When ordered CoGe0.5Si0.5 (P21) (-2.4% biaxial strain in the (100) plane) is calculated with GGA-PBE, the lattice constant a is 4.645 Å, the lattice constant b is 4.429 Å, the lattice constant c is 4.441 Å, the density is 7.947 g/cm³, the mean distance to the nearest neighbour is 2.319 Å and the shortest distance from Si to its first shell of neighbours is 2.298 Å.
We ran PET-OMat-S (machine-learned potential) on GaBP2 (P-4m2) and found that its lowest optical phonon at the zone centre (negative if imaginary) is 171.4 cm⁻¹.
When RbCsTeI6 (F-43m) (+4.5% uniaxial strain along [001]) is calculated with DFT-LDA (remark: doubtful), the hole mass (harmonic mean over directions) is 0.653 m_e.
When Mn5NiO8 (R-3m) is calculated with GGA-PBEsol (remark: not the ground state; doubtful: the cells may be in different spin or electronic states, so their differences needn't come from the stated change), the energy of formation is -1.64 eV/atom.
We ran PET-OMat-S (machine-learned potential) on a 2D sheet of GaSbSeTe2 (remark: without LO-TO splitting) and found that its top optical phonon is 197 cm-1.
We ran GGA-PBE on CoFeB2 (Amm2) (-1% uniaxial strain along [100]) and found that its density of states within about 0.2 eV of the Fermi level is 0.617 states/eV per atom, its mean Fermi velocity is 2.099 10⁵ m/s, its spin polarisation near the Fermi level is -31.77 %, its largest spin moment on one atom is 1.022 μB, its energy relative to the unstrained cell is 0.597 meV/atom and its uniaxial stress, positive in tension is -2.731 GPa.
We ran GGA-PBEsol on SnTiBa2O6 (P4/mmm) (at 4 GPa) and found that its lattice constant a is 5.673 Å, its lattice constant c is 4.030 Å, its density is 6.878 g/cm³, its mean distance to the nearest neighbour is 2.147 Å, its shortest distance from Ba to its first shell of neighbours is 2.837 Å and its longest distance from Ba to its first shell of neighbours is 2.844 Å.
We ran PET-MAD-S 1.6 (machine-learned potential) on GaMg3N (Pm-3m) and found that its longitudinal speed of sound in a polycrystal is 6.426 km/s, its transverse speed of sound in a polycrystal is 3.825 km/s and its elastic Debye temperature is 506.0 K.